Simulation summary

rhombohedral intermetallic Sr3Pd7Zn2 (space group R-3m) / r2SCAN meta-GGA / average interband ε₂ between 800 and 2500 nm 31
tetragonal intermetallic TiNbWZn (space group P4mm) / r2SCAN meta-GGA / average interband ε₂ between 800 and 2500 nm 38
BaPtAuSb2 (space group P21/m) / r2SCAN+rVV10 / average interband ε₂ between 800 and 2500 nm 28
monoclinic intermetallic Y3Zn2Al4 (space group C2/m) / r2SCAN meta-GGA / average interband ε₂ between 800 and 2500 nm 25